1. isolated slab with 6 metal-atom layers built from bulk antipolar Pbca ZrO2 in the (001) orientation, indexed on a 10.1 × 5.3 × 5.1 Å cell, at -3% biaxial strain, bare: r²SCAN+rVV10 (remark: not checked against measurements) xx component of the bulk stress tensor at equal strain (x along the 5.11 Å in-plane cell vector, positive for tension) -16.81 GPa, normal stress in the film plane at 90° to the 5.11 Å cell edge for bulk material under identical strain (compression negative) -13.51 GPa, in-plane shear stress along the 5.11 Å cell axis (absolute value, bulk reference at the same strain) 0.01 GPa, tensile surface stress along the 5.11 Å in-plane lattice vector (compression negative) 3.52 N/m, surface stress component perpendicular to the 5.11 Å axis (positive in tension) 3.20 N/m, shear surface stress along the 5.11 Å cell edge (absolute value) 0.01 N/m
2. freestanding Hf0.5Zr0.5O2 membrane with (100) faces and 6 cation layers, derived from the polar oIII polymorph (Pca2_1), polar axis c, Hf and Zr in alternate planes, at +1.5% biaxial strain, bare: r²SCAN+rVV10 (remark: not checked against measurements) xx component of the bulk stress tensor at equal strain (x along the 5.11 Å in-plane cell vector, positive for tension) 6.57 GPa, normal stress in the film plane at 90° to the 5.11 Å cell edge for bulk material under identical strain (compression negative) 6.76 GPa, in-plane shear stress along the 5.11 Å cell axis (absolute value, bulk reference at the same strain) 0.01 GPa